First-principles data

r²SCAN gives orthorhombic KLaRu₂O₆ in No. 38 (remark: doubtful: so small a gap may close between the k-points) a calculated band gap of 0.0 eV.